Computed values

DFT (r2SCAN) run on CaLaPd2P2 (P63/mmc) finished: average interband ε₂ between 800 and 2500 nm = 14